DFT results

r2SCAN+rVV10 run on RbTaCl6 (space group R-3m) finished: hole effective mass in the ab plane = 1.2 m_0, c-axis hole effective mass = 4.1 m_0
DFT-r2SCAN run on BaCu₂P₂S₆ (space group P1̄) finished: hole effective mass along a direction 4° from [11̄0] = 1.2 m_0, hole effective mass along a direction 8° from [110] = 3.2 m_0, hole effective mass at 8° from the normal to the ab plane = 4.0 m_0
r2SCAN+U+rVV10 run on manganese dioxide (MnO₂) (space group R3̄m) finished: hole effective mass in the ab plane = 3.4 m_0, c-axis hole effective mass = 22 m_0
r2SCAN+U run on Co3OF5 (space group P-1) finished: mh at 3° to the (100) plane normal = 6.2 m_0, hole effective mass along a direction 7° from [011̄] = 37 m_0
r2SCAN+rVV10 run on CsPb2NpCl8 (space group P-1) finished: m*h (∥ [11̄0]) = 6.0 m_0, hole effective mass along a direction 3° from [110] = 34 m_0
DFT-r2SCAN run on Li₆WP₄ (space group P6₃mc) finished: hole effective mass in the ab plane = 1.6 m_0, c-axis hole effective mass = 1.0 m_0
r2SCAN+rVV10 run on TlSrSCl (space group R3m) finished: hole effective mass in the ab plane = 1.7 m_0, c-axis hole effective mass = 0.57 m_0
DFT-r2SCAN run on Ba₃In₂O₅Te (space group P4/mmm) finished: hole effective mass in the ab plane = 0.54 m_0
r2SCAN+rVV10 run on C₁₀H₁₄O₂ (space group Cc) finished: mh at 3° to the (100) plane normal = 3.5 m_0, effective hole mass parallel to b = 7.3 m_0, hole effective mass mh* at 3° from [001] = 24 m_0
DFT-r2SCAN run on Ba₃GaN₃ (space group P6₃/m) finished: hole effective mass in the ab plane = 13 m_0, c-axis hole effective mass = 0.46 m_0
r2SCAN+rVV10 run on Tl₃AcNp₂Te₆ (space group C2/m) finished: hole effective mass along a direction 13° from [101̄] = 0.19 m_0, hole effective mass along a direction 10° from [101] = 0.96 m_0, effective hole mass parallel to b = 1.2 m_0
r2SCAN+rVV10 run on C₁₀H₁₅NO₂S (space group P2₁) finished: a-axis hole effective mass = 2.3 m_0, effective hole mass parallel to b = 3.0 m_0